Na2Cu(SO4)2·6H2O (P21/c) by HSE06 -> calculated E_g 4.72 eV
Ti₂HfC₂ (#166) by r2SCAN -> average atomic basin volume of hafnium from Bader analysis 11.1 Å^3, average atomic basin volume of titanium from Bader analysis 13.6 Å^3, average atomic basin volume of carbon from Bader analysis 13.8 Å^3
Al₃Nb₄Sc₂C₃ (#15) by r2SCAN -> C 2p orbital occupancy per atom 3.2, centre of gravity of the occupied C 2p states with respect to the Fermi energy -3.99 eV
C18H9BO3 (C2/c) by r²SCAN+rVV10 -> volume 9.4 Å³ per atom
Ga₂CuPd₄Fe (#123) by r2SCAN -> electric field gradient V_zz at Fe 1.29 ×10²¹ V/m², EFG asymmetry parameter η at the Fe site 0.00, electric field gradient V_zz at Pd 2.33 ×10²¹ V/m², EFG asymmetry parameter η at the Pd site 0.71, Pd quadrupolar coupling constant C_Q (absolute value) 37.2 MHz, highest nuclear quadrupole resonance frequency of palladium 10.3 MHz
Ag4ZnGa2 (Immm) by r2SCAN (remark: elastically unstable) -> density ρ 8.94 g/cc
CuCr3(PO4)4 (Pm) by r²SCAN+U -> net magnetic moment μ 0.29 μB per atom
CrWHf (#74) by r2SCAN -> imaginary part of the interband dielectric function at 3 eV 18, imaginary part of the interband dielectric function at 5 eV 11
Np₃Tl₂TeO₁₂ (#2) by r²SCAN+U -> volume 19.0 Å³ per atom
LuB₁₂ (#225) by r2SCAN -> Lu 5d orbital occupancy per atom 2.0, centre of gravity of the occupied Lu 5d states with respect to the Fermi energy -4.98 eV, Lu 4f orbital occupancy per atom 14, centre of gravity of the occupied Lu 4f states with respect to the Fermi energy -4.82 eV, B 2p orbital occupancy per atom 2.4, centre of gravity of the occupied B 2p states with respect to the Fermi energy -5.30 eV
La2ScIr4As3 (P-4m2) by r2SCAN -> plasma frequency 2.22 eV, Fermi velocity v_F (rms) 2.75 ×10⁵ m/s, resistivity–mean free path product (ρλ) 30.9 ×10⁻¹⁶ Ω m², minimum plasma energy ħω_p 1.91 eV, maximum plasma frequency 2.36 eV, product of resistivity and electron mean free path along the most favourable axis 28.1 ×10⁻¹⁶ Ω m²
WGe2 (Pnma) by r2SCAN -> second-order elastic constant C11 321 GPa, second-order elastic constant C12 104 GPa, second-order elastic constant C13 98.5 GPa, second-order elastic constant C22 318 GPa, second-order elastic constant C23 111 GPa, second-order elastic constant C33 408 GPa